DFT results

[r²SCAN] CaNiSi2 (space group Cmcm): mean Bader basin volume (Ca) = 12.7 Å³, mean Bader basin volume (Ni) = 15.8 Å³, mean Bader basin volume (Si) = 19.1 Å³
[r²SCAN] CaSbF6 (space group R-3): hole mass (in the ab plane) = 23 m_e, hole mass (along c) = 13 m_e
[r²SCAN] Sc4Rh3Pd (space group P4/mmm): nearest neighbours (Sc–Rh) = 2.77 Å, nearest neighbours (Sc–Pd) = 2.84 Å
[r²SCAN] PdAs3 (space group Im-3): theoretical band gap = 0.00 eV
[r²SCAN] LuWO4Cl (space group C2/m): mean electron effective mass = 1.40 electron masses
[r²SCAN] SrPd5Ge2 (space group Immm): bulk modulus = 112 GPa
[r2SCAN+U] SrMn3(CO3)4 (space group R32): Curie Weiss temperature = -15 K
[r²SCAN] Ba2Pd3In (space group R-3m): nearest neighbours (Pd–In) = 2.83 Å, nearest neighbours (Ba–Pd) = 3.25 Å